Q: What does rev-vdW-DF2 give for OH on F/Ir(111) at an F precoverage of 11.6 atoms/nm² (1.03 nm² cell)?
A: The d_min(O–Ir), adsorbate O to surface Ir is 2.10 Å and the r(O–H) within the adsorbate is 1.01 Å.